First-principles data

r2SCAN on HSE06 geometries gives a complex of nitrogen-site carbon and nitrogen-site carbon in AlN (aluminum nitride) (charge -1, spin 1/2, about Cs symmetry, nucleus: Al with 3 N at 1.90 to 1.91 Å and 1 C at 1.91 Å, 3.63 Å from the atom with the most spin, mean of 2 alike) a ²⁷Al CQ of -7.91 MHz and an atomic spin population (Voronoi partitioning) of 0.002 electrons.